Computed values

According to HSE06, Zn on Ag's site in Ag2ZnSiS4 (Pmn21) has an E(+/0) - E_VBM of 2.50 eV, a donor ionization energy (+/0) of 0.04 eV, an acceptor ionization energy (0/-) of 2.52 eV and an E_CBM - E(0/-) of 0.02 eV.
At the r2SCAN with HSE06 band edges level, a Fe_Hf center in Sr2Hf3O8 (C2/m, No. 12) (site 4h at 0 0.26 0.5) shows a number of unpaired electrons per defect of charge +2 of 4, a number of unpaired electrons per defect of charge +1 of 3, a number of unpaired electrons per defect of charge 0 of 4, a number of unpaired electrons per defect of charge -1 of 5, a number of unpaired electrons per defect of charge -2 of 4 and a number of unpaired electrons per defect of charge -3 of 3.
According to r2SCAN+rVV10 with HSE06 band edges, a Ta_Ti center in titanium tetrafluoride (Pnma, No. 62) (site 4c at 0.07 0.25 0.14, in the growth that favours it most) (remark: further charges may be stable; Its formation energy is below zero at every Fermi level, so either the crystal takes up this defect in bulk, or a competing phase that would limit it isn't listed) has a formation energy with the Fermi level at midgap of -1.77 eV.
According to r2SCAN+rVV10, the (001) Sr5Cd2Sb5F surface (Cmcm, No. 63) (outermost layer a half layer of Sb, subsurface Sr2SbF) has a WF of 4.16 eV.
According to r2SCAN with HSE06 band edges, a Mg_Pr center in Pr2(HPO3)3·H2O (P2_1/c, No. 14) (site 4e at 0.32 0.08 0.27) (remark: further charges may be stable) has a zero-phonon line for electron capture in charge state 0 of 5.67 eV, an E_rel (e⁻ capture at q = 0) of 1.75 eV, an avg. phonon energy (e⁻ capture at q = 0) of 92 meV, a classical electron capture barrier for charge state 0 of 2.19 eV, an emission peak energy for radiative electron capture in charge state 0 of 3.92 eV and a full width at half maximum of the emission band at room temperature for electron capture at charge 0 of 0.97 eV.
At the r2SCAN+rVV10 level, NiCo3Te8 (R-3m, No. 166) shows a monolayer thickness excluding van der Waals radii of 2.93 Å, a strain ε of the layer when freed from the bulk of -2.5 %, a bulk interlayer spacing of 5.94 Å and a shortest interlayer contact distance d_min of 3.86 Å.
At the r2SCAN level, the Si_Sr–Sr_Si double antisite in tristrontium silicate (P4/ncc, No. 130) (charge: 0) shows an antisite pair formation energy (nearby sites) of 7.12 eV.
At the HSE06 level, the Vac_In-Zn_Ga associate in IGZO (P2/m, No. 10) (an ordered alloy) (remark: Zn_Ga–v_In(0) can rearrange into a lower defect; the host may rearrange around Zn_Ga–v_In(0); Zn_Ga–v_In can rearrange into a lower defect; the host may rearrange around v_In(0)) shows a pairing energy for Zn_Ga⁰ + Vac_In⁰ → (Zn_Ga-Vac_In)⁰ (isolated defects minus complex) of 0.70 eV.